bixbyite indium oxide (Ia-3, no. 206), calcium atom occupying an indium lattice site (Ca$_\text{In}$), charge +1, spin 1, on the In site with 6 O at a mean 2.18 Å, about Ci symmetry, nucleus: In with 6 O at 2.14 to 2.20 Å, 2.15 Å from the atom with the most spin, mean of 2 alike
functional: DD-PBE0 on HSE06 geometries
remark: a lower, rearranged state exists
quadrupole coupling eQVzz/h of ¹¹⁵In: -78.9 MHz
net spin on the atom (in its Voronoi cell): -0.009 electrons

Si-terminated PtSi(011) slab (axes b < a < c) carrying adsorbed HF
functional: detailed balance with unit sticking on r²SCAN+rVV10//rev-vdW-DF2
remark: the same calculation in rev-vdW-DF2 missed its lab check on binding energies
log10 of the desorption rate constant in s⁻¹ (200 °C): 11.4
log10 of the desorption rate constant in s⁻¹ (300 °C): 11.7
log10 of the desorption rate constant in s⁻¹ (400 °C): 11.9